{"compound": "Cs2Rb2Cd4Sb3As", "space_group": "I4mm", "method": "DFT-r2SCAN", "S-wave velocity of the polycrystalline material [km/s]": 1.408, "Θ_D (elastic) [K]": 142.9}